1. Ir(acac)(CO)2 adsorbed on Si-terminated IrSi(011) (axes b < a < c) precovered with 6.4 Cl per nm², 1.57 nm² cell, acac: acetylacetonate: rev-vdW-DF2 (remark: the surface itself rearranges; the layer rearranges into a higher form than its reference, and a lower one may exist) Ir-O bond length of the adsorbed species 2.31 Å, longest Ir-C bond length in the adsorbate 2.07 Å
2. Ir(hfac)(CO) adsorbed on Ir(211), hfac: hexafluoroacetylacetonate: rev-vdW-DF2 Ir-O bond length of the adsorbed species 2.00 Å, longest C-F bond length in the adsorbate 1.36 Å